Computed values

crystal & space group & case & theory & remark & result \\
\hline
β-Ga2O3 & - & interstitial platinum & DFT (r2SCAN) & the spin is unsure; a lower state may be missing; this charge state isn't settled & on-site magnetic moment of Pt in the +5 charge state, integrated over the PAW sphere 0.36 Bohr magnetons \\
ferroelectric orthorhombic ZrO2 & - & interstitial platinum & DFT (r2SCAN) & the spin is unsure; a lower state may be missing; this charge state isn't settled & on-site magnetic moment of Pt in the +5 charge state, integrated over the PAW sphere 0.02 Bohr magnetons \\
α-quartz SiO2 & P3221 & platinum replacing silicon & DFT (r2SCAN) & the spin is unsure & on-site magnetic moment of Pt in the -1 charge state, integrated over the PAW sphere 0.58 Bohr magnetons \\